Computed values

compound; space group; system; theory; remark; result
ZrP2 (zirconium diphosphide); Pnma; (111) facet; r2SCAN+rVV10; -; surface energy σ 1.45 J/m²
Pt3Ge; R-3c; no spin; r2SCAN+rVV10; -; "ρ_calc 18.07 g/cc; E_coh 5.91 eV/atom; DOS at the Fermi level 0.21 per eV per atom"
Gd2CH2; P-3m1; -; r2SCAN; -; "crystal elongation from the Wulff construction 1; flatness of the minimum-surface-energy crystal shape 1.61; surface area fraction of the dominant form on the equilibrium crystal shape 65 %; average surface energy γ_avg of the Wulff particle 0.74 J/m²; 5 nm particle formation energy -0.474 eV/atom; Wadell sphericity of the Wulff polyhedron 0.81"
BaPtGe3; I4mm; (112) surface; PBE; -; surface energy σ 0.68 J/m²
4H-SiC:Al ([Al] = 10^20.1 cm⁻³, growth temperature 1475 °C, anion share 1); -; -; VASP (PBEsol with hybrid band edges); -; "log10 of the free hole concentration p in cm⁻³ 17.25; common logarithm of the compensating charge per cubic centimetre 18.4; supersaturation (μ − μ_sat) 0.503 eV"
Al2CO (aluminum monoxycarbide); Pmc2_1; -; HSE06+D3; -; formation enthalpy -1.36 eV/atom
La2CuGaSi; Imm2; -; r2SCAN; the magnetic order is undecided; net spin moment 0.17 μB per atom
NaAcSe2; R-3m; -; r2SCAN; -; formation enthalpy -2.02 eV/atom